According to PBEsol on HSE06 geometries, Mg on Ga's site next to interstitial F in wurtzite GaN (P63mc) (charge -1, spin 1/2, about Cs symmetry, nucleus: Ga with 4 N at 1.95 to 1.96 Å, 1.95 Å from the atom with the most spin, mean of 2 alike) has a ⁶⁹Ga nuclear quadrupole coupling eQV_zz/h of 16.9 MHz and an integrated spin magnetization in the atom's Voronoi volume of -0.005 electrons.